Relaxed structures from a DFT study of SiH3SiHSiH3 adsorbed on Si-terminated MnP-type RhSi(011) (axes b < a < c) precovered with 4.4 PF3 per nm²

They can include metastable forms and reference structures, such as a clean host or a free molecule. Learned potentials proposed many of the starting structures, and made any amorphous part.

A slab (F21H7P7Rh48Si51), relaxed in rev-vdW-DF2 with the first 48 atoms held:
134
Lattice="13.2151 0 0 -5.5688 11.9845 0 0 0 25" pbc="T T F"
Si 12.645 1.027 6
Si 5.431 1.414 6
Si 7.949 4.023 6
Si 0.735 4.41 6
Si 3.253 7.019 6
Si 9.255 7.406 6
Si -1.443 10.016 6
Si 4.559 10.403 6
Rh 10.353 0.718 6.726
Rh 1.421 2.201 6.726
Rh 5.657 3.714 6.726
Rh 9.94 5.197 6.726
Rh 0.961 6.71 6.726
Rh 5.244 8.194 6.726
Rh -3.735 9.707 6.726
Rh 0.548 11.19 6.726
Rh 3.475 0.243 6.992
Rh 7.711 1.756 6.992
Rh -1.221 3.239 6.992
Rh 3.015 4.752 6.992
Rh 7.298 6.235 6.992
Rh -1.681 7.748 6.992
Rh 2.602 9.231 6.992
Rh 6.838 10.744 6.992
Si 3.701 2.543 7.718
Si 9.702 2.93 7.718
Si -0.995 5.539 7.718
Si 5.006 5.926 7.718
Si 7.524 8.535 7.718
Si 0.31 8.922 7.718
Si 2.828 11.531 7.718
Si -4.386 11.918 7.718
Si 0.161 2.173 8.795
Si 6.162 2.559 8.795
Si 8.68 5.169 8.795
Si 1.466 5.556 8.795
Si 3.984 8.165 8.795
Si -3.23 8.552 8.795
Si -0.712 11.161 8.795
Si 5.289 11.548 8.795
Rh 6.848 0.35 9.521
Rh 11.084 1.863 9.521
Rh 2.152 3.346 9.521
Rh 6.388 4.859 9.521
Rh -2.544 6.343 9.521
Rh 1.692 7.856 9.521
Rh 5.975 9.339 9.521
Rh -3.004 10.852 9.521
Rh 4.215 1.403 9.722
Rh 8.455 2.913 9.726
Rh -0.487 4.396 9.716
Rh 3.762 5.919 9.731
Rh 8.053 7.4 9.726
Rh -0.939 8.915 9.743
Rh 3.339 10.389 9.732
Rh 7.579 11.901 9.727
Si 9.158 0.682 10.515
Si 1.891 1.099 10.493
Si 4.469 3.671 10.49
Si 10.401 4.127 10.538
Si -0.281 6.697 10.479
Si 5.729 7.096 10.491
Si 8.285 9.663 10.507
Si 1.03 10.082 10.506
Si 5.587 0.465 11.612
Si 11.704 0.771 11.622
Si 0.882 3.409 11.592
Si 7.051 3.762 11.614
Si 2.31 6.771 11.627
Si 4.689 9.457 11.618
Si -2.381 9.712 11.626
Si 9.505 6.389 11.712
Rh 3.295 0.167 12.18
Rh 7.726 1.566 12.214
Rh -1.418 3.168 12.174
Rh 3.032 4.542 12.167
Rh 7.147 6.171 12.185
Rh 2.418 9.146 12.233
Rh 6.835 10.555 12.194
Rh -1.671 7.534 12.27
Rh 0.329 5.574 12.435
Rh 0.663 1.138 12.807
Rh 5.013 2.584 12.829
Rh 9.213 4.171 12.834
Rh 4.484 7.118 12.81
Rh 8.826 8.575 12.832
Rh -0.211 10.126 12.77
Si 5.265 4.918 12.9
Si 6.491 8.333 12.936
Rh 4.147 11.585 12.851
Si 9.953 1.951 12.992
Si 2.681 2.352 12.964
Si -4.152 10.914 12.95
Si 1.811 11.331 12.971
Si 0.555 7.87 13.139
Si -1.868 5.304 13.411
P -0.932 10.187 14.849
P 0.028 1.177 14.92
P 8.489 4.099 14.923
P 3.885 6.839 14.926
P 5.024 2.171 15.02
P 8.76 8.184 15.033
P 4.237 11.037 15.012
H 0.45 4.301 15.066
H 0.724 7.757 15.214
F 2.848 5.691 15.284
F 11.913 1.92 15.365
F 7.294 5.014 15.4
F -1.704 8.916 15.401
F -1.962 11.248 15.414
F 7.978 2.721 15.526
Si -0.781 5.031 15.549
F 5.191 9.916 15.598
F 5.862 1.025 15.719
F 3.63 1.861 15.717
F 7.36 7.795 15.68
F 2.893 10.575 15.717
F 7.407 11.809 15.703
F 9.622 7.105 15.808
F 3.242 7.981 15.804
F 0.975 1.831 16
F 5.39 3.352 16.001
F 4.997 6.418 15.961
F -4.196 9.416 15.989
F 0.12 10.299 16.02
F 10.137 0.181 16.066
F 9.437 4.443 16.142
Si 0.227 6.933 16.435
H 1.432 6.568 17.229
H -0.629 7.808 17.278
H 11.078 2.82 17.642
Si -1.361 4.09 17.643
H -0.047 3.859 18.323
H -2.114 5.132 18.402

A slab (F21H7P7Rh48Si51), relaxed in rev-vdW-DF2 with the first 48 atoms held:
134
Lattice="13.2151 0 0 -5.5688 11.9845 0 0 0 25" pbc="T T F"
Si 12.645 1.027 6
Si 5.431 1.414 6
Si 7.949 4.023 6
Si 0.735 4.41 6
Si 3.253 7.019 6
Si 9.255 7.406 6
Si -1.443 10.016 6
Si 4.559 10.403 6
Rh 10.353 0.718 6.726
Rh 1.421 2.201 6.726
Rh 5.657 3.714 6.726
Rh 9.94 5.197 6.726
Rh 0.961 6.71 6.726
Rh 5.244 8.194 6.726
Rh -3.735 9.707 6.726
Rh 0.548 11.19 6.726
Rh 3.475 0.243 6.992
Rh 7.711 1.756 6.992
Rh -1.221 3.239 6.992
Rh 3.015 4.752 6.992
Rh 7.298 6.235 6.992
Rh -1.681 7.748 6.992
Rh 2.602 9.231 6.992
Rh 6.838 10.744 6.992
Si 3.701 2.543 7.718
Si 9.702 2.93 7.718
Si -0.995 5.539 7.718
Si 5.006 5.926 7.718
Si 7.524 8.535 7.718
Si 0.31 8.922 7.718
Si 2.828 11.531 7.718
Si -4.386 11.918 7.718
Si 0.161 2.173 8.795
Si 6.162 2.559 8.795
Si 8.68 5.169 8.795
Si 1.466 5.556 8.795
Si 3.984 8.165 8.795
Si -3.23 8.552 8.795
Si -0.712 11.161 8.795
Si 5.289 11.548 8.795
Rh 6.848 0.35 9.521
Rh 11.084 1.863 9.521
Rh 2.152 3.346 9.521
Rh 6.388 4.859 9.521
Rh -2.544 6.343 9.521
Rh 1.692 7.856 9.521
Rh 5.975 9.339 9.521
Rh -3.004 10.852 9.521
Rh 4.213 1.397 9.714
Rh 8.454 2.916 9.732
Rh -0.487 4.395 9.715
Rh 3.762 5.918 9.73
Rh 8.053 7.401 9.729
Rh 3.342 10.39 9.736
Rh 7.58 11.902 9.73
Rh -0.936 8.919 9.751
Si 9.153 0.687 10.521
Si 1.895 1.102 10.494
Si 4.47 3.662 10.506
Si 10.405 4.125 10.529
Si -0.286 6.7 10.475
Si 5.728 7.098 10.495
Si 8.28 9.665 10.499
Si 1.037 10.079 10.496
Si 5.591 0.504 11.618
Si 11.702 0.762 11.621
Si 0.89 3.397 11.595
Si 7.033 3.764 11.621
Si 2.298 6.772 11.629
Si 4.696 9.45 11.623
Si -2.38 9.71 11.62
Si 9.501 6.386 11.704
Rh 3.312 0.178 12.182
Rh 7.724 1.574 12.239
Rh -1.418 3.155 12.164
Rh 3.029 4.549 12.168
Rh 7.145 6.184 12.199
Rh 2.417 9.134 12.235
Rh 6.839 10.549 12.199
Rh -1.677 7.523 12.277
Rh 0.327 5.562 12.411
Rh -0.217 10.102 12.735
Rh 0.669 1.136 12.801
Rh 9.203 4.17 12.805
Rh 4.482 7.141 12.802
Rh 8.844 8.58 12.817
Rh 4.152 11.584 12.845
Rh 5.017 2.622 12.887
Si 5.255 4.946 12.908
Si -4.144 10.92 12.924
Si 1.815 11.32 12.913
Si 9.953 1.95 12.991
Si 2.694 2.353 12.981
Si 6.508 8.339 12.978
Si 0.529 7.853 13.176
Si -1.862 5.282 13.379
P -0.774 10.557 14.814
P 0.051 1.137 14.922
P 8.539 4.149 14.916
P 3.823 6.961 14.906
P 8.966 8.213 15.002
P 4.208 11.067 15.018
P 4.929 2.484 15.143
H 0.398 4.115 15.089
H 0.593 7.612 15.114
F 2.799 5.815 15.285
F -2.22 10.944 15.346
F 11.968 1.907 15.411
F 7.078 4.558 15.374
F 0.028 11.799 15.386
Si -0.818 4.895 15.515
F 5.105 9.911 15.629
F 8.652 2.801 15.742
F 7.896 7.303 15.735
F -2.948 7.654 15.714
F 3.092 8.118 15.694
F 2.833 10.691 15.722
F 7.384 11.763 15.671
F 4.523 3.868 15.803
F 3.786 1.648 15.857
F 8.773 9.473 15.935
F 1.045 1.719 16.002
F 9.284 5.058 15.982
F 4.924 6.664 15.996
F -0.414 9.632 16.046
F 10.159 0.203 16.06
F 6.1 2.152 16.145
Si 0.13 6.814 16.391
H 1.351 6.592 17.213
H -0.827 7.626 17.18
H 10.608 2.92 17.488
Si -1.593 4.005 17.567
H -0.367 3.489 18.25
H -2.146 5.14 18.365

A slab (F21H7P7Rh48Si51), relaxed in rev-vdW-DF2 with the first 48 atoms held:
134
Lattice="13.2151 0 0 -5.5688 11.9845 0 0 0 25" pbc="T T F"
Si 12.645 1.027 6
Si 5.431 1.414 6
Si 7.949 4.023 6
Si 0.735 4.41 6
Si 3.253 7.019 6
Si 9.255 7.406 6
Si -1.443 10.016 6
Si 4.559 10.403 6
Rh 10.353 0.718 6.726
Rh 1.421 2.201 6.726
Rh 5.657 3.714 6.726
Rh 9.94 5.197 6.726
Rh 0.961 6.71 6.726
Rh 5.244 8.194 6.726
Rh -3.735 9.707 6.726
Rh 0.548 11.19 6.726
Rh 3.475 0.243 6.992
Rh 7.711 1.756 6.992
Rh -1.221 3.239 6.992
Rh 3.015 4.752 6.992
Rh 7.298 6.235 6.992
Rh -1.681 7.748 6.992
Rh 2.602 9.231 6.992
Rh 6.838 10.744 6.992
Si 3.701 2.543 7.718
Si 9.702 2.93 7.718
Si -0.995 5.539 7.718
Si 5.006 5.926 7.718
Si 7.524 8.535 7.718
Si 0.31 8.922 7.718
Si 2.828 11.531 7.718
Si -4.386 11.918 7.718
Si 0.161 2.173 8.795
Si 6.162 2.559 8.795
Si 8.68 5.169 8.795
Si 1.466 5.556 8.795
Si 3.984 8.165 8.795
Si -3.23 8.552 8.795
Si -0.712 11.161 8.795
Si 5.289 11.548 8.795
Rh 6.848 0.35 9.521
Rh 11.084 1.863 9.521
Rh 2.152 3.346 9.521
Rh 6.388 4.859 9.521
Rh -2.544 6.343 9.521
Rh 1.692 7.856 9.521
Rh 5.975 9.339 9.521
Rh -3.004 10.852 9.521
Rh 4.219 1.403 9.722
Rh 8.457 2.915 9.729
Rh -0.493 4.392 9.727
Rh 3.761 5.913 9.728
Rh 8.053 7.401 9.727
Rh -0.94 8.911 9.736
Rh 3.34 10.391 9.725
Rh 7.581 11.908 9.735
Si 9.158 0.685 10.516
Si 1.903 1.099 10.477
Si 4.471 3.67 10.494
Si -0.283 6.688 10.476
Si 5.725 7.095 10.496
Si 8.28 9.665 10.503
Si 1.024 10.091 10.501
Si 10.404 4.12 10.562
Si 5.597 0.465 11.619
Si 11.688 0.773 11.626
Si 0.875 3.419 11.596
Si 7.05 3.761 11.615
Si 2.328 6.762 11.612
Si 4.696 9.451 11.614
Si -2.374 9.718 11.623
Si 9.501 6.376 11.712
Rh 3.304 0.159 12.181
Rh 7.734 1.568 12.223
Rh -1.419 3.168 12.227
Rh 3.026 4.543 12.169
Rh 7.14 6.174 12.181
Rh 2.421 9.159 12.204
Rh 6.833 10.548 12.204
Rh -1.683 7.545 12.255
Rh 0.317 5.576 12.457
Rh 0.67 1.127 12.743
Rh 5.018 2.585 12.834
Rh 9.2 4.175 12.848
Rh 4.466 7.112 12.833
Rh 8.822 8.566 12.809
Rh -0.202 10.132 12.78
Rh 4.15 11.582 12.837
Si 2.689 2.346 12.932
Si 5.258 4.92 12.905
Si 6.481 8.327 12.949
Si -4.142 10.902 12.936
Si 9.955 1.956 13.039
Si 0.549 7.877 13.001
Si 1.821 11.334 12.986
Si -1.876 5.319 13.462
P 0.226 1.168 14.901
P 8.364 4.141 14.905
P 3.755 6.872 14.932
P -0.82 10.079 14.9
P 5.01 2.082 15.013
P 8.8 8.168 15.001
P 4.324 11.014 14.984
H 0.448 4.72 15.208
F 7.046 4.95 15.27
F 2.329 7.363 15.414
F 11.976 1.262 15.494
F 7.945 2.748 15.535
F -1.49 8.755 15.459
F 5.868 0.908 15.639
F 3.646 5.417 15.555
F 3.361 9.912 15.588
F 5.664 10.485 15.641
F -1.857 11.072 15.555
F 3.61 1.691 15.658
Si -0.934 5.121 15.682
F 9.684 7.084 15.726
F 7.42 7.768 15.684
F 0.884 2.321 15.752
F -4.849 11.958 15.813
F 9.555 0.155 16.039
F -4.103 9.376 15.964
F 0.317 10.203 15.988
F 5.343 3.183 16.087
F 4.616 7.504 16.09
F 9.175 4.646 16.162
H 10.554 2.565 17.012
H 0.484 7.847 16.979
Si -0.467 6.76 17.324
Si 11.53 3.624 17.381
H -1.717 7.335 17.897
H -0.489 2.998 18.018
H 10.877 4.512 18.39
H 0.185 5.914 18.374

A slab (F21H7P7Rh48Si51), relaxed in rev-vdW-DF2 with the first 48 atoms held:
134
Lattice="13.2151 0 0 -5.5688 11.9845 0 0 0 25" pbc="T T F"
Si 12.645 1.027 6
Si 5.431 1.414 6
Si 7.949 4.023 6
Si 0.735 4.41 6
Si 3.253 7.019 6
Si 9.255 7.406 6
Si -1.443 10.016 6
Si 4.559 10.403 6
Rh 10.353 0.718 6.726
Rh 1.421 2.201 6.726
Rh 5.657 3.714 6.726
Rh 9.94 5.197 6.726
Rh 0.961 6.71 6.726
Rh 5.244 8.194 6.726
Rh -3.735 9.707 6.726
Rh 0.548 11.19 6.726
Rh 3.475 0.243 6.992
Rh 7.711 1.756 6.992
Rh -1.221 3.239 6.992
Rh 3.015 4.752 6.992
Rh 7.298 6.235 6.992
Rh -1.681 7.748 6.992
Rh 2.602 9.231 6.992
Rh 6.838 10.744 6.992
Si 3.701 2.543 7.718
Si 9.702 2.93 7.718
Si -0.995 5.539 7.718
Si 5.006 5.926 7.718
Si 7.524 8.535 7.718
Si 0.31 8.922 7.718
Si 2.828 11.531 7.718
Si -4.386 11.918 7.718
Si 0.161 2.173 8.795
Si 6.162 2.559 8.795
Si 8.68 5.169 8.795
Si 1.466 5.556 8.795
Si 3.984 8.165 8.795
Si -3.23 8.552 8.795
Si -0.712 11.161 8.795
Si 5.289 11.548 8.795
Rh 6.848 0.35 9.521
Rh 11.084 1.863 9.521
Rh 2.152 3.346 9.521
Rh 6.388 4.859 9.521
Rh -2.544 6.343 9.521
Rh 1.692 7.856 9.521
Rh 5.975 9.339 9.521
Rh -3.004 10.852 9.521
Rh 4.221 1.403 9.733
Rh 8.455 2.911 9.732
Rh -0.492 4.395 9.726
Rh 3.77 5.924 9.747
Rh 8.04 7.395 9.738
Rh -0.943 8.903 9.726
Rh 3.335 10.388 9.711
Rh 7.58 11.892 9.814
Si 9.155 0.672 10.524
Si 1.92 1.098 10.491
Si 4.475 3.68 10.52
Si 10.402 4.105 10.537
Si -0.252 6.666 10.518
Si 5.748 7.082 10.491
Si 1.004 10.105 10.512
Si 8.283 9.657 10.555
Si 4.733 9.46 11.544
Si 5.617 0.479 11.635
Si 11.717 0.804 11.607
Si 0.897 3.516 11.607
Si 7.045 3.78 11.632
Si 9.426 6.467 11.638
Si 2.287 6.757 11.588
Si -2.356 9.785 11.62
Rh 3.32 0.189 12.242
Rh 7.764 1.586 12.243
Rh -1.372 3.208 12.24
Rh 3.04 4.57 12.223
Rh -1.665 7.598 12.226
Rh 2.443 9.2 12.181
Rh 7.135 6.175 12.259
Rh 6.787 10.588 12.437
Rh 4.452 7.126 12.674
Rh 0.665 1.168 12.756
Rh 5.044 2.602 12.829
Rh 8.824 8.614 12.841
Rh 4.204 11.607 12.844
Si 2.706 2.366 12.925
Rh 9.22 4.177 12.877
Rh 0.365 5.643 12.868
Si 0.56 7.983 12.929
Rh -0.178 10.185 12.873
Si 9.971 1.963 13.02
Si 5.272 4.94 13.015
Si -1.96 5.373 13.042
Si 6.473 8.319 13.031
Si -4.095 10.947 13.03
Si 1.871 11.353 12.998
H 3.604 6.864 14.118
Si 5.538 10.357 14.524
H 4.069 11.236 14.536
P 0.113 1.416 14.872
Si 4.419 8.196 14.883
P 5.128 2.167 15.007
P 0.898 5.527 15.036
P 9.069 8.117 14.992
P 8.794 4.056 15.06
P -0.556 10.077 15.067
F 11.852 1.584 15.439
H 3.171 8.761 15.483
F 2.181 4.813 15.632
F -3.206 6.979 15.568
F 6.026 1.036 15.655
F 0.748 2.624 15.664
F 8.268 2.692 15.689
F 1.236 6.962 15.651
F -1.028 8.722 15.739
F 3.78 1.826 15.774
F 7.816 5.022 15.833
F 7.779 7.739 15.84
F -1.53 11.043 15.848
F 0.598 0.294 15.893
H 5.13 7.428 15.949
F -3.67 9.292 15.938
F 5.559 3.357 15.956
F 10.049 4.211 16.009
F 0.727 10.281 15.981
F -0.151 5.113 16.143
Si 5.972 10.592 16.852
H 7.302 10.051 17.233
H 5.8 11.979 17.364
H 4.904 9.736 17.455
P 8.317 0.438 18.027
F 6.887 0.967 18.484
F 9.166 1.702 18.495
F 3.039 11.494 19.288

A slab (F21H7P7Rh48Si51), relaxed in rev-vdW-DF2 with the first 48 atoms held:
134
Lattice="13.2151 0 0 -5.5688 11.9845 0 0 0 25" pbc="T T F"
Si 12.645 1.027 6
Si 5.431 1.414 6
Si 7.949 4.023 6
Si 0.735 4.41 6
Si 3.253 7.019 6
Si 9.255 7.406 6
Si -1.443 10.016 6
Si 4.559 10.403 6
Rh 10.353 0.718 6.726
Rh 1.421 2.201 6.726
Rh 5.657 3.714 6.726
Rh 9.94 5.197 6.726
Rh 0.961 6.71 6.726
Rh 5.244 8.194 6.726
Rh -3.735 9.707 6.726
Rh 0.548 11.19 6.726
Rh 3.475 0.243 6.992
Rh 7.711 1.756 6.992
Rh -1.221 3.239 6.992
Rh 3.015 4.752 6.992
Rh 7.298 6.235 6.992
Rh -1.681 7.748 6.992
Rh 2.602 9.231 6.992
Rh 6.838 10.744 6.992
Si 3.701 2.543 7.718
Si 9.702 2.93 7.718
Si -0.995 5.539 7.718
Si 5.006 5.926 7.718
Si 7.524 8.535 7.718
Si 0.31 8.922 7.718
Si 2.828 11.531 7.718
Si -4.386 11.918 7.718
Si 0.161 2.173 8.795
Si 6.162 2.559 8.795
Si 8.68 5.169 8.795
Si 1.466 5.556 8.795
Si 3.984 8.165 8.795
Si -3.23 8.552 8.795
Si -0.712 11.161 8.795
Si 5.289 11.548 8.795
Rh 6.848 0.35 9.521
Rh 11.084 1.863 9.521
Rh 2.152 3.346 9.521
Rh 6.388 4.859 9.521
Rh -2.544 6.343 9.521
Rh 1.692 7.856 9.521
Rh 5.975 9.339 9.521
Rh -3.004 10.852 9.521
Rh 4.183 1.357 9.749
Rh 8.455 2.917 9.738
Rh -0.486 4.396 9.729
Rh 3.761 5.918 9.733
Rh 8.047 7.402 9.734
Rh -0.931 8.92 9.736
Rh 3.348 10.392 9.723
Rh 7.584 11.909 9.731
Si 1.059 10.097 10.415
Si 9.151 0.693 10.537
Si 1.89 1.099 10.534
Si 4.475 3.648 10.538
Si -0.262 6.676 10.499
Si 5.722 7.096 10.498
Si 8.263 9.671 10.493
Si 10.414 4.113 10.56
Si 5.611 0.638 11.611
Si 11.717 0.809 11.612
Si 0.911 3.474 11.611
Si 7.05 3.786 11.64
Si 2.292 6.776 11.621
Si 4.679 9.476 11.623
Si -2.433 9.723 11.574
Si 9.469 6.392 11.693
Rh -1.383 3.198 12.235
Rh 3.05 4.577 12.183
Rh 7.132 6.193 12.206
Rh -1.706 7.557 12.211
Rh 2.4 9.181 12.199
Rh 6.811 10.581 12.19
Rh 7.742 1.613 12.274
Rh 3.396 0.123 12.489
Rh -0.215 10.163 12.47
Rh 0.33 5.621 12.593
Rh 0.728 1.175 12.779
Rh 4.447 7.146 12.823
Rh 8.796 8.588 12.813
Rh 4.148 11.612 12.839
Rh 9.223 4.182 12.854
Si 6.463 8.353 12.946
Si -4.22 10.915 12.924
Si 1.796 11.357 12.944
Si 9.983 1.969 13.007
Si 2.727 2.424 13.018
Rh 5.052 2.675 13.039
Si 5.273 4.97 12.955
Si 0.481 7.976 13.005
Si -1.944 5.385 13.377
H 0.652 5.243 14.529
P -1.426 11.313 14.469
P 0.134 1.35 14.909
P 3.704 6.955 14.906
P 8.676 4.049 15.002
P 8.763 8.217 15.019
F -1.841 9.886 15.015
P 4.357 11.138 15.006
F -0.038 11.476 15.235
P 4.976 2.746 15.309
F 11.864 1.587 15.417
Si -0.675 5.56 15.359
F 2.418 7.73 15.395
F 7.889 2.786 15.546
F 3.237 5.55 15.47
F 3.325 0.113 15.601
H 0.235 8.721 15.631
F 0.813 2.552 15.686
F 7.836 5.162 15.735
F 7.381 7.804 15.684
F 3.462 10.039 15.707
F 5.736 10.699 15.652
F 9.677 7.17 15.778
F 0.505 0.22 15.946
F 3.512 2.809 15.923
F 5.479 4.108 15.949
F 9.573 0.323 16.01
F -4.201 9.451 15.972
F 9.843 3.967 16.072
F 4.662 7.348 16.093
F 5.594 1.795 16.404
Si -0.295 7.614 16.476
H -1.544 8.062 17.152
Si -0.649 4.367 17.415
H -1.24 3.008 17.494
H 0.721 7.295 17.524
H 0.763 4.353 17.897
H -1.439 5.28 18.301

A slab (F21H7P7Rh48Si51), relaxed in rev-vdW-DF2 with the first 48 atoms held:
134
Lattice="13.2151 0 0 -5.5688 11.9845 0 0 0 25" pbc="T T F"
Si 12.645 1.027 6
Si 5.431 1.414 6
Si 7.949 4.023 6
Si 0.735 4.41 6
Si 3.253 7.019 6
Si 9.255 7.406 6
Si -1.443 10.016 6
Si 4.559 10.403 6
Rh 10.353 0.718 6.726
Rh 1.421 2.201 6.726
Rh 5.657 3.714 6.726
Rh 9.94 5.197 6.726
Rh 0.961 6.71 6.726
Rh 5.244 8.194 6.726
Rh -3.735 9.707 6.726
Rh 0.548 11.19 6.726
Rh 3.475 0.243 6.992
Rh 7.711 1.756 6.992
Rh -1.221 3.239 6.992
Rh 3.015 4.752 6.992
Rh 7.298 6.235 6.992
Rh -1.681 7.748 6.992
Rh 2.602 9.231 6.992
Rh 6.838 10.744 6.992
Si 3.701 2.543 7.718
Si 9.702 2.93 7.718
Si -0.995 5.539 7.718
Si 5.006 5.926 7.718
Si 7.524 8.535 7.718
Si 0.31 8.922 7.718
Si 2.828 11.531 7.718
Si -4.386 11.918 7.718
Si 0.161 2.173 8.795
Si 6.162 2.559 8.795
Si 8.68 5.169 8.795
Si 1.466 5.556 8.795
Si 3.984 8.165 8.795
Si -3.23 8.552 8.795
Si -0.712 11.161 8.795
Si 5.289 11.548 8.795
Rh 6.848 0.35 9.521
Rh 11.084 1.863 9.521
Rh 2.152 3.346 9.521
Rh 6.388 4.859 9.521
Rh -2.544 6.343 9.521
Rh 1.692 7.856 9.521
Rh 5.975 9.339 9.521
Rh -3.004 10.852 9.521
Rh 4.215 1.404 9.733
Rh 8.458 2.929 9.735
Rh -0.485 4.391 9.727
Rh -0.93 8.902 9.727
Rh 3.338 10.389 9.732
Rh 7.582 11.924 9.746
Rh 3.757 5.898 9.785
Rh 8.016 7.367 9.83
Si 9.148 0.687 10.537
Si 1.915 1.095 10.501
Si 4.461 3.67 10.537
Si 10.449 4.09 10.478
Si -0.228 6.669 10.524
Si 8.246 9.713 10.461
Si 1.024 10.093 10.532
Si 5.72 7.082 10.578
Si 5.611 0.499 11.625
Si 11.671 0.824 11.627
Si 0.898 3.463 11.559
Si 7.026 3.847 11.614
Si 9.493 6.477 11.634
Si 2.371 6.828 11.619
Si 4.744 9.514 11.625
Si -2.324 9.771 11.605
Rh 3.326 0.178 12.236
Rh -1.597 7.574 12.219
Rh 7.722 1.625 12.251
Rh -1.358 3.21 12.28
Rh 2.463 9.219 12.258
Rh 6.839 10.617 12.264
Rh 2.959 4.591 12.355
Rh 9.25 4.197 12.521
Rh 8.869 8.651 12.465
Rh 0.658 1.146 12.704
Rh 7.266 6.188 12.727
Rh 4.552 7.194 12.822
Rh 5.021 2.648 12.852
Rh -0.185 10.179 12.862
Rh 4.174 11.664 12.857
Si 9.932 2.037 13.046
Si 2.702 2.304 13.039
Si 5.244 4.965 12.998
Rh 0.394 5.635 12.979
Si 0.599 7.976 13.043
Si 6.569 8.457 13.032
Si -4.103 10.909 13.029
Si 1.841 11.385 13.023
Si -1.971 5.372 13.133
H -0.124 0.804 14.172
Si 1.737 4.317 14.425
P 8.022 6.053 14.792
Si 0.68 2.173 14.921
H -2.058 5.521 14.917
P -0.974 10.205 14.939
P 5.526 2.247 14.983
P 3.98 7.335 14.989
P 4.444 11.474 15.064
Si -0.502 5.83 15.185
F 9.187 7.026 15.257
F -2.122 9.204 15.374
F 6.303 0.975 15.538
F 8.612 4.74 15.465
H -0.584 2.63 15.586
F 2.531 7.634 15.574
F -1.605 11.498 15.597
F 6.428 3.333 15.7
H 2.346 4.782 15.713
F 9.974 0.887 15.838
H -0.607 7.186 15.79
F 4.768 8.411 15.844
F 5.775 10.953 15.754
F 4.307 6.103 15.936
H 1.5 1.467 15.951
F 7.013 6.408 15.956
F 3.395 10.742 15.999
F 4.357 2.259 16.055
F 0.049 9.875 16.102
F -4.511 10.746 16.218
H -0.306 4.854 16.308
P 8.201 9.661 17.285
P 10.31 3.595 17.748
F -3.627 9.457 18.035
F 10.193 5.158 18.063
F 8.849 3.176 18.218
F 7.552 10.686 18.315
F 11.091 3.175 19.07

A slab (F21P7Rh48Si48), relaxed in rev-vdW-DF2 with the first 48 atoms held:
124
Lattice="13.2151 0 0 -5.5688 11.9845 0 0 0 25" pbc="T T F"
Si 12.645 1.027 6
Si 5.431 1.414 6
Si 7.949 4.023 6
Si 0.735 4.41 6
Si 3.253 7.019 6
Si 9.255 7.406 6
Si -1.443 10.016 6
Si 4.559 10.403 6
Rh 10.353 0.718 6.726
Rh 1.421 2.201 6.726
Rh 5.657 3.714 6.726
Rh 9.94 5.197 6.726
Rh 0.961 6.71 6.726
Rh 5.244 8.194 6.726
Rh -3.735 9.707 6.726
Rh 0.548 11.19 6.726
Rh 3.475 0.243 6.992
Rh 7.711 1.756 6.992
Rh -1.221 3.239 6.992
Rh 3.015 4.752 6.992
Rh 7.298 6.235 6.992
Rh -1.681 7.748 6.992
Rh 2.602 9.231 6.992
Rh 6.838 10.744 6.992
Si 3.701 2.543 7.718
Si 9.702 2.93 7.718
Si -0.995 5.539 7.718
Si 5.006 5.926 7.718
Si 7.524 8.535 7.718
Si 0.31 8.922 7.718
Si 2.828 11.531 7.718
Si -4.386 11.918 7.718
Si 0.161 2.173 8.795
Si 6.162 2.559 8.795
Si 8.68 5.169 8.795
Si 1.466 5.556 8.795
Si 3.984 8.165 8.795
Si -3.23 8.552 8.795
Si -0.712 11.161 8.795
Si 5.289 11.548 8.795
Rh 6.848 0.35 9.521
Rh 11.084 1.863 9.521
Rh 2.152 3.346 9.521
Rh 6.388 4.859 9.521
Rh -2.544 6.343 9.521
Rh 1.692 7.856 9.521
Rh 5.975 9.339 9.521
Rh -3.004 10.852 9.521
Rh 4.217 1.403 9.742
Rh 8.453 2.912 9.728
Rh -0.485 4.399 9.722
Rh 3.76 5.91 9.724
Rh 8.04 7.396 9.733
Rh -0.948 8.91 9.733
Rh 3.338 10.39 9.726
Rh 7.581 11.898 9.73
Si 9.152 0.678 10.505
Si 1.897 1.091 10.518
Si 4.473 3.677 10.492
Si 10.406 4.105 10.52
Si -0.269 6.701 10.461
Si 5.717 7.093 10.523
Si 8.29 9.67 10.522
Si 1.013 10.092 10.525
Si 5.592 0.44 11.632
Si 11.725 0.768 11.61
Si 0.902 3.436 11.599
Si 7.044 3.772 11.62
Si 9.433 6.453 11.642
Si 2.358 6.778 11.608
Si 4.713 9.447 11.616
Si -2.377 9.782 11.65
Rh 7.731 1.567 12.216
Rh -1.389 3.171 12.22
Rh 3.04 4.556 12.179
Rh 7.129 6.182 12.23
Rh 2.439 9.176 12.213
Rh 6.847 10.558 12.226
Rh 3.297 0.181 12.256
Rh -1.682 7.586 12.264
Rh 0.332 5.613 12.465
Rh 0.666 1.187 12.824
Rh 5.031 2.584 12.799
Rh 9.208 4.164 12.819
Rh 8.838 8.599 12.821
Rh -0.188 10.143 12.847
Rh 4.169 11.587 12.831
Si 5.265 4.929 12.947
Rh 4.468 7.123 12.879
Si 9.953 1.944 12.959
Si 2.7 2.372 12.984
Si -1.938 5.345 13.017
Si 0.578 7.9 12.98
Si 6.492 8.34 13.002
Si -4.162 10.955 13.038
Si 1.844 11.337 13.016
P 0.084 1.667 14.914
P 5.165 2.17 14.98
P 8.794 4.101 15.011
P 3.704 6.857 14.968
P 8.957 8.195 15.008
P -0.583 10.057 15.039
P 4.497 11.081 14.97
F 0.52 3.093 15.443
F 11.821 1.693 15.495
F 3.38 5.393 15.488
F 2.366 7.518 15.503
F 6.063 1.046 15.636
F 3.815 9.813 15.621
F 5.942 10.853 15.579
F 8.295 2.765 15.7
F 7.808 5.095 15.74
F 9.854 7.08 15.676
F -1.077 8.715 15.723
F 3.827 1.855 15.774
F 7.618 7.892 15.804
F -1.557 11.046 15.788
F 5.62 3.375 15.896
F 10.054 4.321 15.942
F -3.803 9.412 15.91
F 9.552 0.148 16.028
F 0.69 10.265 15.957
F 0.735 0.813 16.074
F 4.659 7.269 16.151
